Simulation summary

formula; symmetry; method; computed min. direct gap [eV]
Na2PdH4; I4/mmm; DFT (r2SCAN); 2.620